Ti2N (space group #136), indium on the nitrogen site, rich limits set by the pure elements or spontaneous vacancies, ignoring other compounds | PBEsol on r2SCAN geometries (remark: not checked against measurements) | dissolution energy of In from bulk In (Ti-rich) 5.93 eV | dissolution energy of In from bulk In (N-rich) 10.35 eV
Ta2N (space group #162), bound P–vacancy pair, with the vacancy on the N site,, the lowest of the inequivalent N sites, P next to 6 Ta, including the vacancy's formation, P taken from PH3 with release of H2, removed N referred to the pure element | r2SCAN (remark: not checked against measurements) | solution energy E_sol excluding zero-point energy 3.32 eV | heat of solution with zero-point correction 3.17 eV
interstitial Ge in amorphous Zr2Al2O7, charge +4, Fermi level at mid-gap, mean over cells' lowest sites | r2SCAN (remark: not checked against measurements; a learned potential made the glass) | dissolution energy relative to bulk Ge 1.40 eV | solution energy relative to an isolated Ge atom -2.48 eV
interstitial Mo in amorphous SrTiO3, charge 0, mean over cells' lowest sites | r2SCAN (remark: not checked against measurements; a learned potential made the glass) | dissolution energy relative to bulk Mo 2.67 eV | solution energy relative to an isolated Mo atom -2.94 eV
Ti2AlC (space group #194), bound Ar–vacancy pair, with the vacancy on the Al site,, Ar next to 6 Ti and 6 Al, including the vacancy's formation, Ar taken from Ar gas, removed Al referred to the pure element | r2SCAN (remark: not checked against measurements) | solution energy E_sol excluding zero-point energy 5.18 eV | heat of solution with zero-point correction 5.22 eV
excess Co atom dissolved in OSG (SiCOH) with 1 methyl : 3 Si, charge +1, Fermi level at mid-gap, mean over cells' lowest sites | HSE06 on r2SCAN geometries (remark: not checked against measurements; the glass is a bond-switching model) | solution energy relative to an isolated Co atom -1.56 eV
extra Mo atom in densified amorphous SiO2, charge +3, Fermi level at mid-gap, mean over cells' lowest sites | HSE06 on r2SCAN geometries (remark: not checked against measurements; the glass is a bond-switching model) | solution energy relative to an isolated Mo atom 0.50 eV
Cu (space group #225), substitutional beryllium | PBEsol on r2SCAN geometries (remark: not checked against measurements) | dissolution energy of Be, referenced to bulk Be 0.01 eV
SnO2 with an amorphous structure, one H2 molecule, at one cell's lowest site, centred 1.55 Å from the nearest atom of the undisturbed glass, closest contact H to O 2.14 Å | rev-vdW-DF2 on r2SCAN+rVV10 geometries (remark: not checked against measurements; a learned potential made the glass; bonds of the glass change; for the intact gas, which may also react with the glass) | E(host + dissolved gas) − E(host) − E(free gas) 0.47 eV
OsAl (space group #221), zirconium on the osmium site | RPBE on r2SCAN geometries (remark: not checked against measurements) | dissolution energy of Zr with elemental bulk Zr and Os as reference states 0.16 eV
NbB2 (space group #191), nickel on the niobium site | optB86b-vdW on r2SCAN geometries (remark: not checked against measurements) | dissolution energy of Ni with elemental bulk Ni and Nb as reference states 1.93 eV
Nb4N3 (space group #139), rhenium on the niobium site, the lowest of the inequivalent sites, rich limits set by the pure elements or spontaneous vacancies, ignoring other compounds | r2SCAN (remark: not checked against measurements) | dissolution energy of Re from bulk Re (Nb-rich) 2.14 eV | dissolution energy of Re from bulk Re (N-rich) 0.51 eV
PtAl2 (space group #225), iron on the aluminum site | PBEsol on r2SCAN geometries (remark: not checked against measurements) | dissolution energy of Fe with elemental bulk Fe and Al as reference states 1.89 eV
TiSi (space group #62), osmium on the titanium site, rich limits set by the pure elements or spontaneous vacancies, ignoring other compounds | PBEsol on r2SCAN geometries (remark: not checked against measurements) | dissolution energy of Os from bulk Os (Ti-rich) 2.12 eV | dissolution energy of Os from bulk Os (Si-rich) 0.41 eV
Ta4N5 (space group #87), niobium on the tantalum site | optB86b-vdW on r2SCAN geometries (remark: not checked against measurements) | dissolution energy of Nb with elemental bulk Nb and Ta as reference states 0.03 eV
interstitial Zr in amorphous W36Si14N50, relaxed from the largest voids, mean over sites | PBEsol on r2SCAN geometries (remark: not checked against measurements; a learned potential made the glass) | dissolution energy relative to bulk Zr -2.50 eV
NiSi2 (space group #225), gold interstitial defect | PBEsol on r2SCAN geometries (remark: not checked against measurements; it pushes an atom of Si off its site) | dissolution energy of Au, referenced to bulk Au 3.21 eV
V2AlC (space group P63/mmc), Be on Al's site | r2SCAN (remark: not checked against measurements) | dissolution energy of Be with elemental bulk Be and Al as reference states 1.03 eV
Ti2CN (space group #141), cadmium interstitial defect, an ordered alloy | RPBE on r2SCAN geometries (remark: not checked against measurements; it pushes an atom of N off its site) | dissolution energy of Cd, referenced to bulk Cd 11.30 eV
interstitial Ru in amorphous GeSe, charge +2, Fermi level at mid-gap, mean over cells' lowest sites | DD-PBE0 on r2SCAN geometries (remark: not checked against measurements; a learned potential made the glass; the glass settled further in some cells) | solution energy relative to an isolated Ru atom -6.15 eV
organosilicate glass (SiCOH) with CH3/Si = 1 (Si22C22O33H66 model), one NO molecule, at one cell's lowest site, centred 2.64 Å from the nearest atom of the undisturbed glass, closest contact N to H 2.49 Å | r2SCAN+rVV10 (remark: not checked against measurements; the glass is a bond-switching model; the search can miss sites where the gas takes an electron or reacts) | E(host + dissolved gas) − E(host) − E(free gas) -0.27 eV | change in zero-point energy on dissolution 0.02 eV
interstitial Hf solute atom in hydrogen-containing amorphous silicon nitride (SiN:H, 20% H), charge 0, mean over cells' lowest sites | HSE06 on r2SCAN geometries (remark: not checked against measurements; the glass is a bond-switching model; the glass settled further in some cells) | solution energy relative to an isolated Hf atom -6.78 eV
an extra Rh atom in amorphous SiO2 of low density, charge -1, Fermi level at mid-gap, mean over cells' lowest sites | DD-PBE0 on r2SCAN geometries (remark: not checked against measurements; the glass is a bond-switching model) | solution energy relative to an isolated Rh atom 2.32 eV
Ta2C (space group #164), gallium on the tantalum site, rich limits set by the pure elements or spontaneous vacancies, ignoring other compounds | r2SCAN (remark: not checked against measurements) | dissolution energy of Ga from bulk Ga (Ta-rich) 2.73 eV | dissolution energy of Ga from bulk Ga (C-rich) 1.63 eV